1. V3MnGa2C2 (space group P3m1, trigonal): BEEF-vdW (remark: doubtful: it includes the strain energy of another functional's geometry) E_form -0.4 eV per atom
2. Ta8Mo (space group I4/mmm): HSE06 (remark: doubtful: it includes the strain energy of another functional's geometry) E_form 0.0 eV per atom
3. YScN2 (space group R-3m): r²SCAN+SOC (remark: doubtful: it includes the strain energy of another functional's geometry) E_form -2.0 eV per atom
4. ScZr2Fe (space group Pnma, orthorhombic): MACE-MPA-0 (machine-learned potential) E_form -0.1 eV per atom
5. La2Pd2Pt4Ga (space group C2, monoclinic): MACE-MPA-0 (machine-learned potential) E_form -0.9 eV per atom
6. ordered HfTe1.75S0.25 (space group P3m1, trigonal): PET-MAD-S 1.6 (machine-learned potential) (remark: doubtful: it includes the strain energy of another functional's geometry) E_form -1.1 eV per atom
7. Ba2Ca4AlPb (space group P-1, triclinic): PET-OMat-S (machine-learned potential) E_form -0.2 eV per atom
8. Ta7Se12 (space group C2/m), sheet, 1 layer: r²SCAN+D3(BJ) E_form -0.9 eV per atom